Simulation summary

| crystal | symmetry | case | method | remark | result |
|---|---|---|---|---|---|
| ZrCl₄···CH₃C(O)OH reactant complex on the gas-phase protonolysis pathway to Zr(CH₃C(O)O)Cl₃ + HCl | - | singlet state | r2SCAN-D4//ωB97X-D3(BJ) | not checked against measurements | enthalpy at 298 K relative to the separated reactants -85.2 kJ/mol |
| amorphous Ga-Zn oxide (Ga:Zn = 1:2) | - | O atom (neighbours Ga at 1.86 Å (which has 4 O), Zn at 2.02 Å (3 O), Zn at 2.03 Å (5 O), Zn at 2.15 Å (4 O); 2.67 Å from the defect) at an O vacancy (charge 0; the missing O was bonded to 1 Ga and 3 Zn; nearest metals Zn at 1.5 Å, Ga at 1.7 Å, Zn at 2.2 Å, Zn at 2.2 Å and Zn at 3.3 Å) | HSE06 on r2SCAN geometries | such values missed their lab check; a learned potential made the glass | quadrupole coupling C_Q of ¹⁷O 3.54 MHz; field-gradient asymmetry η 0.64 |
| zinc-blende GaP | F-43m | Zr on Ga's site, charge -1, spin 1, about Td symmetry, nucleus: Ga with 4 P at 2.35 to 2.36 Å, 7.72 Å from the atom with the most spin, mean of 12 alike | DD-PBE0 on HSE06 geometries | a mean over unlike nuclei or directions | net spin on the atom (in its Voronoi cell) 0.003 electrons |
| Si₀.₅Ge₀.₅(100) with all dimers as OH–Si–Ge–H, alternating in orientation along the row | - | N atom (in C11H24N3Zr; bonded to H, 2 C and Zr) of reacted ZrCp(NMe2)3 (turned into C11H24N3Zr (with H from the slab, on O)), adsorption density 0.82 nm⁻² | r2SCAN ΔSCF on r2SCAN+rVV10 geometries | its lab check passed, but had no case like this; one random arrangement of the alloy; other products may be lower | core-level N 1s binding energy (from the vacuum level of the adsorbate-free surface, calibrated to one measured line) 404.45 eV |